Simulation summary

hexagonal MnFe (space group P6mm, No. 183) by LDA (remark: doubtful: it includes the strain energy of another functional's geometry) → configurational energy (P-3m1 ordering taken as zero) 515.7 meV/atom